transition-state theory on PBEsol with r2SCAN+rVV10's prefactor gives an isolated copper adatom on the (111) surface of silver subjected to 1.5% tensile biaxial strain (remark: not checked against measurements; only a scale, as the barrier is under 3 kT) a per-path rate constant for hopping in the lowest-barrier direction at 100 °C of 1.2e+11 s⁻¹, a per-path rate constant for hopping in the lowest-barrier direction at 250 °C of 2.8e+11 s⁻¹ and a per-path rate constant for hopping in the lowest-barrier direction at 400 °C of 4.3e+11 s⁻¹.
transition-state theory on RPBE with r2SCAN+rVV10's prefactor gives a single aluminum adatom on aluminum (111) with tungsten on a quarter of the top-layer lattice sites (remark: not checked against measurements; the added element's arrangement is assumed) a per-path rate constant for hopping in the lowest-barrier direction at 25 °C of 370 s⁻¹, a per-path rate constant for hopping in the lowest-barrier direction at 100 °C of 38000 s⁻¹, a per-path rate constant for hopping in the lowest-barrier direction at 250 °C of 7.5e+06 s⁻¹ and a per-path rate constant for hopping in the lowest-barrier direction at 400 °C of 1.4e+08 s⁻¹.
transition-state theory on RPBE with PBEsol's prefactor gives a Bi monomer on Rh(110) (remark: the same calculation in r2SCAN+rVV10 missed its lab check on barriers) a per-path rate constant for hopping in the lowest-barrier direction at 25 °C of 13000 s⁻¹, a per-path rate constant for hopping in the lowest-barrier direction at 100 °C of 530000 s⁻¹, a per-path rate constant for hopping in the lowest-barrier direction at 250 °C of 3.5e+07 s⁻¹ and a per-path rate constant for hopping in the lowest-barrier direction at 400 °C of 3.6e+08 s⁻¹.
transition-state theory on r2SCAN+rVV10 predicts that a single Na adatom on clean GaN(10-10) (remark: this method missed its lab check on barriers; may depend on the cell and k-mesh; the prefactor is assumed, and may be tenfold off) has a per-path rate constant for hopping in the lowest-barrier direction at 25 °C of 6.5e+10 s⁻¹ and a per-path rate constant for hopping in the lowest-barrier direction at 100 °C of 2e+11 s⁻¹.
transition-state theory on RPBE with r2SCAN+rVV10's prefactor gives a single W adatom on Cu(111) with Zr in a quarter of its top layer (remark: not checked against measurements; the adatom is metastable, as it's lower once it enters or rearranges the surface; the added element's arrangement is assumed; only a scale, as the barrier is under 3 kT) a per-path rate constant for hopping in the lowest-barrier direction at 250 °C of 9.4e+10 s⁻¹ and a per-path rate constant for hopping in the lowest-barrier direction at 400 °C of 1.7e+11 s⁻¹.
transition-state theory on rev-vdW-DF2 with r2SCAN+rVV10's prefactor predicts that a single Zr adatom on bare α-quartz SiO2(0001), closed by siloxane bridges (remark: the same calculation in r2SCAN+rVV10 missed its lab check on barriers) has a per-path rate constant for hopping in the lowest-barrier direction at 25 °C of 1.9e+09 s⁻¹, a per-path rate constant for hopping in the lowest-barrier direction at 100 °C of 8.3e+09 s⁻¹, a per-path rate constant for hopping in the lowest-barrier direction at 250 °C of 4.6e+10 s⁻¹ and a per-path rate constant for hopping in the lowest-barrier direction at 400 °C of 1.2e+11 s⁻¹.
transition-state theory on r2SCAN+rVV10 gives an isolated Ta adatom on Pt(111) under 1.5% biaxial compressive strain (remark: not checked against measurements; the program warned about an electronic state) a per-path rate constant for hopping in the lowest-barrier direction at 25 °C of 8.4e+09 s⁻¹, a per-path rate constant for hopping in the lowest-barrier direction at 100 °C of 2.8e+10 s⁻¹ and a per-path rate constant for hopping in the lowest-barrier direction at 250 °C of 1.1e+11 s⁻¹.
transition-state theory on HSE06//r2SCAN+rVV10 with r2SCAN+rVV10's prefactor predicts that an isolated Co atom on a WS₂ monolayer under 1.5% in-plane biaxial tensile strain (remark: the same calculation in r2SCAN+rVV10 missed its lab check on barriers) has a per-path rate constant for hopping in the lowest-barrier direction at 25 °C of 28 s⁻¹, a per-path rate constant for hopping in the lowest-barrier direction at 100 °C of 5000 s⁻¹, a per-path rate constant for hopping in the lowest-barrier direction at 250 °C of 1.8e+06 s⁻¹ and a per-path rate constant for hopping in the lowest-barrier direction at 400 °C of 4.9e+07 s⁻¹.